First-principles data

Compound; Symmetry; Method; Result
CeGeI6; C2/m; r2SCAN+rVV10; "Ce 5d PDOS per atom integrated over occupied states 2.1; Ce 4f PDOS per atom integrated over occupied states 1.1; VBM-referenced center of mass of the occupied Ce 4f partial DOS -0.87 eV; Ge 4s PDOS per atom integrated over occupied states 1.9; VBM-referenced center of mass of the occupied Ge 4s partial DOS -6.45 eV; Ge 4p PDOS per atom integrated over occupied states 1.9"
Ca2Cu6Sb5; I4/mmm; r²SCAN; mean imaginary part of the interband dielectric function from 800 to 2500 nm 16
La3PdIn12; P4/mmm; r²SCAN; "optical dielectric constant (real part, 633 nm) -18; imaginary dielectric function ε2(633 nm) 23"
Zr3NbBi; C2/m; r²SCAN; "elastic modulus c11 161 GPa; elastic modulus c12 60.8 GPa; elastic modulus c13 69.0 GPa; elastic modulus c22 161 GPa; elastic modulus c23 86.6 GPa; elastic modulus c33 156 GPa"
NiCuGaAl; F-43m; r²SCAN; "400–700 nm absorption cross section per volume of a sphere in water in the small-particle limit 13 μm²/μm³; 700–1350 nm absorption cross section per volume of a sphere in water in the small-particle limit 8.2 μm²/μm³"
RaLaBr5; C2/c; HSE06; calculated Eg 4.52 eV
Ho2Ti2O7; Fd-3m; r²SCAN; "average Ho Bader charge 2.23 e; average Ti Bader charge 2.39 e; average O Bader charge -1.32 e"
Sr2Sc4As3O2; I4/mmm; r²SCAN; "reflectance at 450 nm 25 %; reflectance at 550 nm 21 %; reflectance at 633 nm 15 %; reflectance at 650 nm 15 %"